Calculated properties

Task: estimate the PBEsol on HSE06 geometries result for a substitutional magnesium impurity at the zirconium site complexed with a missing oxygen atom in monoclinic zirconium oxide in P21/c, monoclinic (charge -1, spin 1/2, on the O site with 3 Zr at a mean 2.09 Å, about C1 symmetry, nucleus: Zr with 6 O at 2.05 to 2.26 Å, 3.43 Å from the atom with the most spin) (remark: hardly checked against measurements for such a metal; much of the isotropic part may be the PAW potential's error; the isotropic part is numerically unsure by about 3 MHz; the orbital term is left out, and may be large; the isotropic part lacks core polarization).
Answer: isotropic ⁹¹Zr hyperfine coupling a -57.2 MHz